## Hg2ZnS3 (space group Cmc21), S on Zn's site, in the growth that favours it most
r2SCAN with HSE06 band edges results
remark: further charges may be stable
formation energy with the Fermi level at midgap: 1.67 eV

## Cd2P6O17 (space group No. 14), H_i defect, at the defect's most favorable μ limit
r2SCAN with HSE06 band edges results
remark: By its imaginary polar vibration the perfect crystal would distort at 0 K, and these numbers are for the undistorted form
formation energy with the Fermi level at midgap: 1.03 eV

## Zn2VN3 (space group No. 36), Vac_Zn defect, host decomposition products as atomic reservoirs
r2SCAN with HSE06 band edges results
remark: further charges may be stable
formation energy with the Fermi level at midgap: 3.94 eV

## Ca3N2 (space group R-3c), interstitial Li, in the growth that favours it most
r2SCAN with HSE06 band edges results
formation energy with the Fermi level at midgap: 0.69 eV